## ordered ZrGe₀.₅Si₀.₅O₄ (space group I4̄, no. 82), -2% (001) biaxial strain
HSE06@PBE results
calculated direct gap Eg,dir: 6.709 eV

## ordered Mg₀.₅Zn₀.₅O (space group R3̄m, no. 166), -1% axial strain in the [112̄0] direction
GGA-PBEsol results
volume per atom: 10 Å³ per atom

## Ca₂TiSnO₆ (space group Pmm2, no. 25)
GGA-PBEsol results
theoretical density: 4.529 g cm⁻³
average nearest-neighbour interatomic distance: 2.006 Å
lattice constant a: 3.914 Å
lattice constant b: 7.786 Å
unit cell dimension c: 4.124 Å
⟨d⟩ from the Ca site to its 12 NNs: 2.822 Å

## ordered InAg₂Cl₂.₅Br₀.₅ (space group P3m1, no. 156), biaxially strained by +2% in the (101̄0) plane, cell otherwise fixed
SevenNet-0 (machine-learned potential) results
total energy per atom referenced to zero strain: 3.422 meV per atom
mean in-plane stress σ∥ (positive = tensile): 0.778 GPa

## Pb₂TiSnO₆ (space group Pmm2, no. 25), -1.5% (001) biaxial strain
LDA results
hole effective mass (harmonic mean over directions): 0.505 m_e
total energy per atom referenced to zero strain: 2.822 meV per atom
mean in-plane stress σ∥ (positive = tensile): -1.858 GPa

## Mg2CdO3 (space group Immm), -1.5% biaxial strain in the (001) plane
GGA-PBEsol results
lattice constant a: 3.039 Å
lattice constant b: 4.381 Å
unit cell dimension c: 9.475 Å
theoretical density: 5.503 g cm⁻³
average nearest-neighbour interatomic distance: 2.100 Å
shortest center-to-vertex distance in the Cd coordination polyhedron: 2.190 Å

## Y2GeSiO7 (space group Cm), +3% uniaxial strain along [001]
r²SCAN results
calculated band gap: 5.1 eV

## MgBe₂H₆ (space group C222, no. 21)
PET-MAD-S 1.6 (machine-learned potential) results
remark: without LO-TO splitting
top zone-centre optical mode: 2217 cm^-1

## ordered Ni₂Ge₀.₂₅Si₀.₇₅ (space group Imm2, no. 44), under an applied pressure of 2 GPa
GGA-PBEsol results
volume per atom: 11 Å³ per atom

## Sn6TeS2Se3 (space group Cm)
PET-OMAD-S (machine-learned potential) results
shear modulus (VRH average): 13.89 GPa
Hill-averaged Young's modulus: 36.05 GPa
Poisson's ratio (Hill): 0.298
polycrystalline longitudinal elastic wave velocity vl: 2.871 km s⁻¹
S-wave velocity of the polycrystalline material: 1.541 km s⁻¹
θD from elastic constants: 170.8 K

## Cd₂Bi (space group P6₃/mmc, no. 194), under an applied pressure of 6 GPa
r²SCAN results
volume per atom: 24 Å³ per atom

## KSbN2O8 (space group R-3), -3% biaxial strain in the (0001) plane
PET-OMat-S (machine-learned potential) results
total energy per atom referenced to zero strain: 9.981 meV per atom
mean in-plane stress σ∥ (positive = tensile): -4.594 GPa

## orthorhombic CaCl2 (space group Pnnm)
SCAN results
calculated direct gap Eg,dir: 6.080 eV
expt.: band gap 10.5 eV (single crystal, XPS and quantum yield)

## ordered NiGe₀.₂₅Si₀.₇₅ (space group Pm, no. 6), -2.4% (001) biaxial strain
GGA-PBEsol results
lattice constant a: 5.059 Å
lattice constant b: 3.285 Å
unit cell dimension c: 5.745 Å
theoretical density: 6.813 g cm⁻³
average nearest-neighbour interatomic distance: 2.266 Å
shortest center-to-vertex distance in the Ni coordination polyhedron: 2.247 Å

## Ge₂MnS₄, free-standing 2D crystal
GGA-PBEsol results
calculated band gap: 0.0 eV

## CsTlCrO3 (space group Cmcm)
PBE+U results
maximum local spin moment: 2.050 μB

## Li₂AsPS₆ (space group Cm, no. 8), +1% (100) biaxial strain
r²SCAN results
lattice constant a: 11.37 Å
lattice constant b: 7.109 Å
unit cell dimension c: 6.686 Å
theoretical density: 2.369 g cm⁻³
average nearest-neighbour interatomic distance: 2.162 Å
shortest center-to-vertex distance in the As coordination polyhedron: 2.102 Å

## ordered Hf₀.₂₅Ti₀.₇₅O₂ (space group Cmmm, no. 65)
GGA-PBE results
lattice constant a: 6.622 Å
lattice constant b: 6.666 Å
unit cell dimension c: 6.078 Å
theoretical density: 5.571 g cm⁻³
average nearest-neighbour interatomic distance: 1.976 Å
shortest center-to-vertex distance in the Hf coordination polyhedron: 2.071 Å

## Mn₂FeTe₃ (space group R3̄c, no. 167), +3% (0001) biaxial strain
GGA-PBEsol results
remark: doubtful
magnetic moment per atom: 1.5 μB/atom

## SnC₃O₈ (space group C2, no. 5)
GGA-PBEsol results
remark: doubtful
hole effective mass (harmonic mean over directions): 3.567 m_e

## W₂MoCrC₄ (space group Pmm2, no. 25)
MACE-MPA-0 (machine-learned potential) results
remark: without LO-TO splitting
top zone-centre optical mode: 638 cm^-1

## InGaAlP₃ (space group Cm, no. 8), -4.5% axial strain in the [010] direction
HSE06@PBE results
calculated band gap: 1.9 eV

## NaCrSe2 (space group C2/m), at 2 GPa
HSE results
remark: not the ground state
calculated band gap: 1.3 eV

## InAlO3 (space group C2/m), +4.5% uniaxial strain along [001]
GGA-PBEsol results
remark: doubtful
hole effective mass (harmonic mean over directions): 3.284 m_e